DFT results

| Formula | System | Method | Remark | Smallest principal static dielectric constant ε_s,min | Principal static dielectric constant ε_2 (ε_1 ≤ ε_2 ≤ ε_3) | Static dielectric constant ε_s (largest principal component) |
|---|---|---|---|---|---|---|
| RP-type layered perovskite Ba5Zr4O13 | stress-free, space group Ccce, the ideal Ruddlesden-Popper cell's axes a ≤ b, single domain at 0 K and fixed strain | r2SCAN+rVV10 with PBEsol's Born charges and ε∞ | its symmetry isn't settled | 30.4 | 45.9 | 46.0 |
| BaTiO3 (perovskite, 8 f.u. cell, 1 Cd in place of Ba) | stress-free, space group Cm, pseudocubic axes a ≤ b ≤ c, single domain at 0 K and fixed strain | r2SCAN+rVV10 with PBEsol's Born charges and ε∞ | this method missed its lab check; functionals disagree over twofold along one direction; functionals give different space groups; the cell is polar, so this may be a frozen ferroelectric's response | 23.5 | 207 | 244 |
| Y/Mo co-substituted rutile TiO2 (2 Y and 1 Mo per 16 f.u., each replacing one Ti) | lowest-energy arrangement identified, unstressed, P1, a ≤ b in the ideal rutile setting, single-domain constant-strain response at 0 K | r2SCAN+rVV10 with PBEsol's Born charges and ε∞ | this method missed its lab check; the rutile cell is partly reconstructed; the rutile cell can't hold a distortion that may lower it; the cell is polar, so this may be a frozen ferroelectric's response; undoped rutile TiO2 comes out much too soft | 94.7 | 143 | 205 |
| Ruddlesden-Popper Sr4Ti3O10 with 4 Pb for Sr in 2 formula units | lowest arrangement found, stress-free, space group P1, the ideal Ruddlesden-Popper cell's axes a ≤ b, single domain at 0 K and fixed strain | GGA-PBEsol | the same calculation in r2SCAN+rVV10 missed its lab check; the cell is polar, so this may be a frozen ferroelectric's response | 41.0 | 150 | 160 |
| SrZrO3 perovskite with combined Bi_Sr and K_Sr substitution (1 and 1 per 8 f.u.) | 0 K clamped monodomain response, lowest-energy atomic arrangement found, zero-stress geometry in P1, axes a_pc ≤ b_pc ≤ c_pc | GGA-PBEsol | the same calculation in r2SCAN+rVV10 missed its lab check; functionals give different space groups; the cell is polar, so this may be a frozen ferroelectric's response | 43.3 | 43.6 | 71.0 |
| perovskite-type CaTiO3/CaZrO3 superlattice with (111) interfaces | 3/1 cation-plane sequence, zero-stress P21/c monodomain, pseudocubic convention a ≤ b ≤ c, fixed-strain response at 0 K | GGA-PBEsol | the same calculation in r2SCAN+rVV10 missed its lab check; r2SCAN+rVV10 overestimates undoped CaTiO3's permittivity | 133 | 177 | 191 |
| rutile TiO2 with 1 La for Ti and 1 P for Ti in 16 formula units | lowest arrangement found, stress-free, space group P1, the ideal rutile cell's axes a ≤ b, single domain at 0 K and fixed strain | r2SCAN+rVV10 with PBEsol's Born charges and ε∞ | this method missed its lab check; the rutile cell is partly reconstructed; the rutile cell can't hold a distortion that may lower it; the cell is polar, so this may be a frozen ferroelectric's response; undoped rutile TiO2 comes out much too soft | 37.8 | 94.1 | 107 |
| CaTiO3 perovskite (2 Na_Ca + 1 O vacancy per 8 f.u.) | 0 K clamped monodomain response, lowest-energy atomic arrangement found, zero-stress geometry in P1, axes a_pc ≤ b_pc ≤ c_pc | LDA | the same calculation in r2SCAN+rVV10 missed its lab check; the perovskite cell's tilts and polarity may come from its cation order; the cell is polar, so this may be a frozen ferroelectric's response; r2SCAN+rVV10 overestimates undoped CaTiO3's permittivity | 64.5 | 90.6 | 163 |
| (111)-oriented rock-salt SrO/BaO superlattice | 3/1 cation-plane sequence, zero-stress R-3m monodomain, pseudocubic convention a ≤ b ≤ c, fixed-strain response at 0 K | r2SCAN+rVV10 with PBEsol's Born charges and ε∞ | not checked against measurements | 21.3 | 22.7 | 22.7 |